DFT results

At the r2SCAN level, an As interstitial defect in wurtzite beryllium oxide (remark: the guest may have taken a host atom's site; this charge state isn't settled) shows a nearest-neighbour distance d_NN of As (neighbour: Be), charge -3 of 1.98 Å.